Formula  Space group  System  Functional  Remark  Result
OH-terminated amorphous Al$_2$O$_3$ (7.2 OH nm⁻²)  -  band of the bend of OH bonded to three Al (the higher in wavenumber of 2 such; one mode per cell), 1.1 nm² cell  r2SCAN+rVV10  such values missed their lab check in r2SCAN+rVV10; one small patch, and a learned potential made the glass  vibrational frequency in the harmonic approximation 1409 cm^-1; harmonic wavenumber after deuteration (H → D) 1016 cm^-1
monoclinic HfO$_2$  P2$_1$/c, monoclinic  C on the O site complexed with Sn on the Hf site (CO–SnHf), charge +4, at a 3-fold site of O, C1 symmetry, local vibrational mode: the 3rd highest of 3, mostly of atoms other than the defect's C  HSE06 at r2SCAN's lattice  its lab check passed, but had no case like this  vibrational frequency in the harmonic approximation 1122 cm^-1
β-Si$_3$N$_4$(0001) with NH$_2$ and NH coverages of 6.0 and 6.0 nm⁻²  -  band of the bend of NH bonded to two Si (mixed with the antisymmetric Si-N stretch of NH bonded to two Si; the higher in wavenumber of 2 such; 9 modes per cell), 1.5 nm² cell  PBEsol  such values missed their lab check in r2SCAN+rVV10  intensity-weighted centroid of the harmonic frequencies 1186 cm^-1
gaseous HfOCl2  -  name: dichlorooxohafnium  ωB97X-D3(BJ)  -  harmonic wave number ν̃ of vibration 1 of 6 in order of increasing energy 42 cm^-1; harmonic wave number ν̃ of vibration 2 of 6 in order of increasing energy 99 cm^-1; harmonic wave number ν̃ of vibration 3 of 6 in order of increasing energy 194 cm^-1; harmonic wave number ν̃ of vibration 4 of 6 in order of increasing energy 366 cm^-1; harmonic wave number ν̃ of vibration 5 of 6 in order of increasing energy 390 cm^-1; harmonic wave number ν̃ of vibration 6 of 6 in order of increasing energy 968 cm^-1
beta-Ga$_2$O$_3$  -  vacant Ga site complexed with interstitial H (Va$_\text{Ga}$–H$_\text{i}$), charge -2, at a 4-fold site of Ga, 4-fold site of Ga and a 4-fold site of Ga, C1 symmetry, local vibrational mode: the 2nd highest of 2, a bend or wag of H across its bond to O  HSE06 at r2SCAN's lattice  -  vibrational frequency in the harmonic approximation 935 cm^-1
otherwise H-covered Si(110)  -  band of the Si-H stretch of SiH bonded to Ge and two Si (one mode per cell) at the reacting site after the step GeH3* → GeH* + H2(g) (at two bonded surface atoms (Ge-GeH3 and Ge-H)), 1.3 nm² cell  rev-vdW-DF2  the product may have lower forms  vibrational frequency in the harmonic approximation 2095 cm^-1
OH-terminated amorphous SiO$_2$ (4.1 OH nm⁻²)  -  band of the C-C stretch of CH bonded to two C (mixed with the bend of CH bonded to two C; the 2nd highest in wavenumber of 4 such; one mode per cell) at the reacting site after the step O-H* + SiPh(OMe)3 → O-SiPh(OMe)2* + MeOH, 1.5 nm² cell  PBEsol  such values missed their lab check in r2SCAN+rVV10; one small patch, and a learned potential made the glass; the product may have lower forms  vibrational frequency in the harmonic approximation 1355 cm^-1
gaseous SiOI2  -  name: diiodooxosilicon  ωB97X-D3(BJ)  -  harmonic wave number ν̃ of vibration 1 of 6 in order of increasing energy 92 cm^-1; harmonic wave number ν̃ of vibration 2 of 6 in order of increasing energy 208 cm^-1; harmonic wave number ν̃ of vibration 3 of 6 in order of increasing energy 245 cm^-1; harmonic wave number ν̃ of vibration 4 of 6 in order of increasing energy 310 cm^-1; harmonic wave number ν̃ of vibration 5 of 6 in order of increasing energy 486 cm^-1; harmonic wave number ν̃ of vibration 6 of 6 in order of increasing energy 1274 cm^-1
Ge(100)-(2×1), with one H on each dimer atom  -  band of the scissor of CH2 bonded to C and N (mixed with the antisymmetric deformation of CH3 bonded to C; 3 modes per cell) at the reacting site after the step Ge-H* + Hf(NEtMe)4 → Ge-Hf(NEtMe)3* + HNEtMe, 1.3 nm² cell  r2SCAN+rVV10  the product may have lower forms  intensity-weighted centroid of the harmonic frequencies 1487 cm^-1; harmonic wavenumber after deuteration (H → D) 1081 cm^-1
4H-CSi  -  B on the C site complexed with interstitial O (B$_\text{C}$–O$_\text{i}$), 4H polytype, charge +1, Cs symmetry, local vibrational mode: the 2nd highest of 4, an asymmetric Si-B-Si stretch  PBEsol at r2SCAN's lattice  -  vibrational frequency in the harmonic approximation 990 cm^-1
wurtzite GaN  P6$_3$mc, hexagonal  Si on the Ga site complexed with a native N interstitial (Si$_\text{Ga}$–N$_\text{i}$), charge 0, Cs symmetry, local vibrational mode: the 7th highest of 11, mostly of atoms other than the defect's N and Si, in a phonon gap  r2SCAN  its lab check passed, but had no case like this  vibrational frequency in the harmonic approximation 515 cm^-1
GaInO$_4$Zn  P2/m, monoclinic  Al on the Zn site (AlZn), Ga and Zn ordered in rows, charge +1, Cs symmetry, local vibrational mode: the 2nd highest of 2  RPBE at r2SCAN's lattice  its lab check passed, but had no case like this; may lie within the host's longitudinal optical band  vibrational frequency in the harmonic approximation 715 cm^-1